Simulation summary

Q: What does DFT-PBEsol give for Co₇Sn (space group Fm3̄m) (+2.4% uniaxial strain along [110])?
A: The crystal density is 9.558 g/cm3, the average nearest-neighbor distance ⟨dNN⟩ is 2.524 Å, the minimum first-shell distance around Co is 2.524 Å, the maximum first-shell Co–neighbour separation r_max is 2.590 Å and the average lateral strain is -0.768 %.

Q: What does DFT-PBEsol give for CaTiAs₂O₈ (space group C2/m) (remark: doubtful)?
A: The direction-averaged hole mass mh (harmonic mean) is 3.074 m₀.

Q: What does BEEF-vdW give for CaCo₃V₄O₁₂ (space group Im3̄) (remark: doubtful: it includes the strain energy of another functional's geometry)?
A: The formation energy is -1.97 eV per atom.

Task: estimate the DFT-r2SCAN result for HgGaSe₂ (space group I4/mcm).
Answer: DOS within ~0.2 eV of EF 0.423 states/eV per atom

Q: What does DFT-r2SCAN give for Mg₃ZnN₂O (space group P4/mmm)?
A: The calculated band-gap energy is 0.73 eV.

Q: What does DFT (LDA) give for Sn₂MnReO₆ (space group Fm3̄m) (remark: doubtful)?
A: The magnetic moment is 0.16 Bohr magnetons per atom.

Task: estimate the r2SCAN+D3(BJ) result for C₁₀H₂₄Cu₂N₄O₈ (space group P1̄) (at 8 GPa) (remark: not the ground state).
Answer: volumetric change -19.05 %

Q: What does r2SCAN+SOC give for MgZnLa2Al2 (space group Immm)?
A: The DOS within ~0.2 eV of EF is 0.877 states/eV per atom.